Simulation summary

According to vdW-DF2, trigonal WTaS₂Se₂ in P3m1 has a mean density of states in a window of roughly ±0.2 eV centred on E_F of 0.445 states/eV per atom. According to r2SCAN, hexagonal ReSSe in P-6m2 has a mean density of states in a window of roughly ±0.2 eV centred on E_F of 0.823 states/eV per atom. According to PBEsol, ZrTaTi2Si4 in Pmmm (-3.6% biaxial strain in the (100) plane) has a mean density of states in a window of roughly ±0.2 eV centred on E_F of 0.574 states/eV per atom, an E(ε) − E(0) of 27.83 meV atom⁻¹ and a mean in-plane stress (negative in compression) of -7.661 GPa. According to AM05, CdGeP2 in R3m (on the lattice of CdSnP2) has a mean density of states in a window of roughly ±0.2 eV centred on E_F of 0.257 states/eV per atom and an average electron speed at the Fermi level of 3.332 10⁵ m/s. At the revTPSS level, tetragonal Al₄AgNi₂Rh in P4/mmm shows a mean density of states in a window of roughly ±0.2 eV centred on E_F of 0.428 states/eV per atom. According to PBEsol, rhombohedral Nb₂CO in R-3m (uniaxial strain ε = +1% along [1-100]) has a mean density of states in a window of roughly ±0.2 eV centred on E_F of 0.300 states/eV per atom, an average electron speed at the Fermi level of 7.216 10⁵ m/s, an E(ε) − E(0) of 1.024 meV atom⁻¹ and an axial stress under uniaxial loading (tensile positive) of 2.899 GPa. At the PBE level, Ag (uniaxial strain ε = -3% along [110]) shows a mean density of states in a window of roughly ±0.2 eV centred on E_F of 0.260 states/eV per atom and an average electron speed at the Fermi level of 14.23 10⁵ m/s. At the PBE level, monoclinic ordered Hf₀.₅Zr₀.₅NiSi₂ in Pm (under biaxial strain of +1.5% in the (001) plane, other dimensions fixed) shows a mean density of states in a window of roughly ±0.2 eV centred on E_F of 0.299 states/eV per atom.